[DFT-PBEsol] Ga2NAs in R3m: volume = 17.0 Å³ per atom
[rev-vdW-DF2] WMoS2Te2 in P-6m2, neutral S vacancy, 24-atom cell: mean outward shift of the defect site's first shell of neighbours = 0.029 Å, largest shift of a host atom = 0.091 Å
[DFT-PBE] Al6CoIr5 in Cmmm, (010)-oriented surface, 6.4 Å slab: net magnetic moment = 0.09 μB per atom
[PBEsol+D3] BeSiP2, (11-20)-oriented slab, ~11 Å thick, indexed on the ordered crystal's axes, outermost P replaced by As: ionization potential = 5.12 eV
[DFT-PBEsol] Ta5Nb in P2/m, (100) surface, 8.5 Å film: density of states within about 0.2 eV of the Fermi level = 1.271 states/eV per atom
[DFT-PBEsol] NbTaHf2B8 in Pmmm: volume = 9.4 Å³ per atom
[DFT (LDA)] Zn, (10-10)-oriented slab, around 12 angstroms thick, outermost zinc swapped out for gallium: calculated band gap = 0.00 eV
[DFT-PBE] Cd2PI in P3m1, (11-20)-oriented surface, 8.7 Å slab: ionization potential = 5.22 eV